Simulation summary

SrO in P6$_{3}$/mmc, hexagonal
functional: r2SCAN+SOC
energy difference ΔE vs. the rock salt (B1) structure: 86.27 meV per atom